Formula	Space group	Functional	Result
La3Ga2AlO9	P-3m1, #164	r2SCAN	magnitude of the Al quadrupole coupling constant 0.216 MHz; highest Al NQR frequency 0.065 MHz
Ca2ScHfP4	P2/m, #10	r2SCAN	magnitude of the Hf quadrupole coupling constant 251 MHz; highest Hf NQR frequency 50.7 MHz